Computed values

Formula  Symmetry  Method  Result
Ce2UN4  Pbam  r2SCAN  theoretical total gap width in the non-metallic spin channel 1.60 eV
Ca2Pt7  R-3m  r2SCAN  partial DOS of Ca 3d states at EF per eV and Ca atom 0.092; partial DOS of Pt 5d states at EF per eV and Pt atom 0.45
AuS6Ti3  R-3  r2SCAN  average Bader volume per Au atom 19.8 Å³; average Bader volume per Ti atom 8.9 Å³; average Bader volume per S atom 24.1 Å³
C5H4O4N2  P21  r²SCAN + SOC  VB spin splitting 0.00 meV; magnitude of the conduction-band spin splitting 0.00 meV